Calculated properties

Crystal & System & Method & Remark & log k (base 10, s⁻¹) referenced to the adsorbed state, T = 100 °C & log k (base 10, s⁻¹) referenced to the adsorbed state, T = 200 °C & log k (base 10, s⁻¹) referenced to the adsorbed state, T = 300 °C & log k (base 10, s⁻¹) referenced to the adsorbed state, T = 400 °C \\
\hline
low-cristobalite SiO$_2$(101) with 4.9 single silanol groups per square nanometre & reaction O-Zr(C5H5)(NMe2)2* + O3 → O-Zr(C5H5)(NMe2)(NMeCH2-OOOH)* (oxidant's insertion; following O-H* + ZrCp(NMe2)3 → O-Zr(C5H5)(NMe2)2* + HNMe2; the grafted Zr is bonded to one O of the surface), 1.63 nm² cell & transition-state theory on rev-vdW-DF2//r2SCAN+rVV10 & not checked against measurements; a higher saddle may lie on the way; a lower path may exist; an electron probably moves on adsorption; one determinant describes ozone poorly; the surface has already gained unpaired spins & 10.4 & 10.7 & 10.9 & 11.0 \\